BaLaAl4 (P6/mmm), temperature: 300
functional: PET-MAD, anharmonic (SCPH), on a structure that the potential relaxed and DFT didn't
static ω_min in the supercell (SCPH, ML potential, T = 300 K): 43 cm⁻¹
static ω of the softest cell-doubling phonon (T = 300 K, SCPH, ML potential): 43 cm⁻¹
anharmonicity measure σ^A at 300 K (SCPH, MLIP): 0.24
F_vib(300 K, SCPH, MLIP): -25.8 meV per atom
dynamical stabilization temperature (SCPH, machine-learned potential): 0.0 K